{"formula": "BH2Br(a) → BH2(a) + Br(a) on the Mo(110) facet", "xc": "RPBE//rev-vdW-DF2", "remark": "the saddle is mainly another motion than the bond's breaking", "activation barrier from the adsorbed reactant [eV]": 0.07, "energy of the transition state relative to the gas-phase reactant [eV]": -2.09}
{"formula": "bond scission step Si(CH3)2(OC(CF3)(CHC(CF3)(O)))(ad) → Si(CH3)(OC(CF3)(CHC(CF3)(O)))(ad) + CH3(ad) at the (0001) face of Ru", "xc": "RPBE//rev-vdW-DF2", "activation barrier from the adsorbed reactant [eV]": 0.30}
{"formula": "reaction Rh(acac)(CO)2* → Rh(acac)(CO)* + CO* on Rh(111) precovered with 5.7 NH per nm²", "case": "1.57 nm² cell, acac: acetylacetonate", "xc": "rev-vdW-DF2", "remark": "this method missed its lab check on clean surfaces' barriers", "activation barrier from the adsorbed reactant [eV]": 0.33, "energy of the transition state relative to the gas-phase reactant [eV]": -2.10, "energy of the transition state less that on the clean surface, both relative to the gas [eV]": 0.94}
{"formula": "N2H4* → NH2NH* + H* on Ir(111) already carrying 7.8 × 10¹⁴ NH/cm²", "case": "supercell area of 1.03 nm²", "xc": "optB88-vdW//rev-vdW-DF2", "remark": "the same calculation in rev-vdW-DF2 missed its lab check on clean surfaces' barriers; the layer rearranges into a higher form than its reference, and a lower one may exist", "activation barrier from the adsorbed reactant [eV]": 0.92, "reverse activation barrier from the separately adsorbed products [eV]": 0.89}